Q: What does HSE06 give for Sc2RhIn8 (space group P4/mmm)?
A: The density of states within about 0.4 eV of the Fermi energy is 0.310 states/eV per atom.

Task: estimate the r2SCAN+rVV10 result for Al substituting for Zn in MgSc2Zn (space group P4mm) (1 in 8).
Answer: density of states within about 0.4 eV of the Fermi energy 0.857 states/eV per atom